Within LDA, perovskite-structured SrTiO3 ((110) film clamped to the lattice of BaSnO3, space group Cc) (remark: not checked against measurements) is found to have a calculated VBM–CBM gap of 2.40 eV. Within LDA, Er-doped m-Hf0.5Zr0.5O2 (P21/c), 6.25 cat% Er, with 1.56% compensating O vacancies (clamped to the polar phase's (111) plane at +2% biaxial strain, in its own lowest orientation, one quasi-random Hf15Zr15Er2O63 cell) (remark: not checked against measurements; 4f levels left out) is found to have a calculated VBM–CBM gap (counting any defect levels) of 3.58 eV.